1. free-standing (111) slab of polar orthorhombic (Pca21) Hf0.5Zr0.5O2 with 6 cation layers, polar axis c, Hf and Zr in alternate planes, with 1 × (OH⁻ added on the positive face and H⁺ added on the negative face), doped with 1 Sr for Hf and 1 O vacancy per 45 Å² cell, dopants in the middle layers: one-shot HSE06 on r2SCAN+rVV10 orbitals and geometries (remark: not checked against measurements; the doped film is only metastable; includes a rearrangement of a face) dopant formation energy with rock-salt SrO as source and monoclinic HfO2 as sink 0.995 eV per Sr